Computed values

| crystal | system | method | remark | result |
|---|---|---|---|---|
| Ni(CO)2 adsorbate on the Ni/Si-terminated NiSi(111) facet | - | rev-vdW-DF2 | this method missed its lab check | formation energy w.r.t. Ni(s) + CH4(g) + H2O(g) + H2(g) 2.47 eV |
| Si44N62H26 model of a-SiN:H with 20% hydrogen content | reaction Si-H + NH3 → Si-NH2 + H2 of one molecule with one Si-H bond, for one reaction site picked to give a low-energy product, where H bonded to 1 Si is displaced from Si bonded to 1 H and 3 N, breaking a 1.49 Å bond | transition-state theory on r²SCAN+rVV10 | not checked against measurements; the glass is a bond-switching model; no tunnelling or back reaction | log₁₀(k0/s⁻¹) at 25 °C, with the zero-point term absorbed into the prefactor k0 12.6; log10 rate coefficient (s⁻¹, molecule already at the bond, 400 °C) -8.5; log10 per-bond rate (s⁻¹, equilibrated with 1 bar of gas, 400 °C) -9.5; log₁₀(k0/s⁻¹) at 400 °C, with the zero-point term absorbed into the prefactor k0 11.4; log10 rate coefficient (s⁻¹, molecule already at the bond, 900 °C) -0.3; log10 per-bond rate (s⁻¹, equilibrated with 1 bar of gas, 900 °C) -3.1 |